compound & case & functional & remark & result \\
\hline
gas-phase ion-pair formation e⁻ + GeMe3F → GeMe3⁺ + F⁻ + e⁻ & - & PBE0-D3(BJ)//ωB97X-D3(BJ) & not checked against measurements & 0 K thermochemical limit for the reaction 8.65 eV \\
gaseous MoO(OH) & name: hydroxooxomolybdenum & ωB97X-D3(BJ) & - & shortest central atom–ligand distance d(Mo–O) 1.672 Å; longest Mo(center)–O(ligand) distance 1.892 Å; O–Mo–O valence angle 142 ° \\
α-PbO$_{2}$ form of TiO$_{2}$ co-doped on the Ti sublattice with 1 Y and 1 Ta per 16 formula units & lowest arrangement found, stress-free, space group P1 & HSE06 on r2SCAN+rVV10 geometries & not checked against measurements; the α-PbO2-type cell's phonons weren't tested & calculated bandgap 4.35 eV \\
the gas-phase ligand exchange RhCl3 + Al(C2H5)3 → Rh(C2H5)Cl2 + Al(C2H5)2Cl & - & transition-state theory with Eckart tunneling on r2SCAN-D4//ωB97X-D3(BJ) & not checked against measurements; in ωB97M-V at 300 °C it's limited by collisions, so only an upper bound; a ground state's spin is unsure; overstated, as the saddle lies below the reactants; the pair may be trapped as a complex & log₁₀ of the rate coefficient in cm³ molecule⁻¹ s⁻¹ at 100 °C in the high-pressure limit -9.6; log₁₀ of the rate coefficient in cm³ molecule⁻¹ s⁻¹ at 200 °C in the high-pressure limit -9.5; log₁₀ of the rate coefficient in cm³ molecule⁻¹ s⁻¹ at 300 °C in the high-pressure limit -9.5; log₁₀ of the rate coefficient in cm³ molecule⁻¹ s⁻¹ at 400 °C in the high-pressure limit -9.5 \\
(0001)-oriented α-Al$_{2}$O$_{3}$ with a hydroxylated surface (15.3 bridging OH sites/nm²) & band of the umbrella of CH3 bonded to Si (2 modes per cell) at the reacting site after the step O-H* + SiMe2(NMe2)2 → O-SiMe2(NMe2)* + HNMe2, 1.4 nm² cell & PBEsol & not checked against measurements; the product may have lower forms & IR intensity per cell with the field normal to the surface 19 km/mol \\
indium gallium oxide (amorphous, 1 In per 2 Ga) & O atom (bonded to 1 In and 2 Ga; 3.68 Å from the defect) at interstitial H (charge -1; as a hydroxyl; nearest metals In at 2.6 Å, In at 2.8 Å, Ga at 2.9 Å, Ga at 3.0 Å and Ga at 3.4 Å) & HSE06 on r2SCAN geometries & such values missed their lab check; a learned potential made the glass; metals trap two of the electrons, and in HSE06 such forms are almost never as stable as charge +1 & ¹⁷O quadrupolar coupling constant C_Q 4.76 MHz \\
amorphous In-Ga-Zn-O (In:Ga:Zn = 1:3:6) & O atom (neighbours Ga at 1.88 Å (which has 4 O), Zn at 2.01 Å (4 O), Zn at 2.02 Å (4 O), Ga at 2.10 Å (5 O)), defect-free, quenched sample 2, 1 eV broadening, energy scale calibrated to ZnO's measured peak & r2SCAN with a full core hole & not checked against measurements; a learned potential made the glass & O K-edge XAS peak cross-section (1st of 2 peaks) 1.13 Mb; O K-edge absorption cross section at the 2nd of 2 peaks 0.97 Mb \\
Sn_In + H near the interface of amorphous HfO$_{2}$ on amorphous In$_{3}$GaZn$_{2}$O$_{8}$ & 6.6 Å into the amorphous In3GaZn2O8 from interface 1 & HSE06 & one site in one model & total spin moment in charge state +2 0.00 Bohr magnetons \\
RuF$_{2}$ + H → RuF + HF reaction with all species adsorbed on Ru(0001) & - & optB88-vdW//rev-vdW-DF2 & this method puts whole depositions too far uphill & energy of reaction with all species adsorbed separately 0.38 eV \\
SiClF on the Si/Ti-terminated (0001) surface of Ti$_{5}$Si$_{3}$ & - & rev-vdW-DF2 & the program warned about an electronic state & minimum adsorbate–surface F–Ti distance 2.15 Å; minimum adsorbate–surface Si–Ti distance 2.42 Å; minimum adsorbate–surface Cl–Ti distance 2.52 Å; d(F–Si) in the adsorbate 1.75 Å; d(Si–Cl) in the adsorbate 2.21 Å \\
the reaction SiCl2F2* → SiCl2F* + F* on Ni-terminated δ-Ni2Si(100) (axes b < a < c) & - & harmonic transition-state theory on RPBE//rev-vdW-DF2 & the path may rise further; only an estimate, as no saddle converged; further bonds break past the saddle & log10 of the backward rate constant in site⁻¹ s⁻¹ at 300 °C and unit coverages 8.3; log10 of the fraction of gas-phase collisions with the surface that lead to reaction at 300 °C -7.7 \\
Pca2₁ ZrO$_{2}$ with 6.25% Y on cation sites, compensated by vacancies on 1.56% of O sites & (111) film at 0% biaxial strain, one quasi-random Zr30Y2O63 cell, uniform polarization reversal with oxygen crossing the cation planes, through Pbcm & r2SCAN+rVV10 & not checked against measurements & energy barrier to polarisation reversal, ΔE$_{b}$ 134.8 meV per formula unit; relative energy of the reversed state (initial state = 0, dopants not redistributed) 2.5 meV per formula unit; switched charge density along c divided by two (P$_{s}$) 66.6 μC/cm²; P$_{s}$ along the film normal 38.7 μC/cm² \\